First-principles data

According to DFT-r2SCAN, MgBi2ZrO6 [R-3] has an average volume per atom of 14 Å³ per atom.

At the r2SCANh level, Ba2TlTaO6 [Fm-3m] (uniaxial [001] strain of +0.8%) shows an average volume per atom of 15 Å³ per atom.

At the optB86b-vdW level, TaCo2Sb2 [P-3m1] shows an average volume per atom of 20 Å³ per atom.

According to PET-OMat-S (machine-learned potential), FeAsTe [P21/c] (uniaxial [010] strain of -1%) has an average volume per atom of 18 Å³ per atom.